Formula & Space group & System & Functional & Total magnetic moment per atom [Bohr magnetons per atom] \\
\hline
K2MoOCl5 & I4mm & -1% uniaxial strain along [100] & DFT-HSE06 & 0.11 \\
TiFeN & P4/nmm & spins 90° spiral & DFT-PBEsol & 0.00 \\
HfPdNiGa & F-43m & at the lattice parameters of TiPdNiGa & DFT-r2SCAN & 0.00 \\
RuCo3NiAg3 & P1 & P1 site ordering, fraction of unlike pairs = 40% & DFT (LDA) & 0.73 \\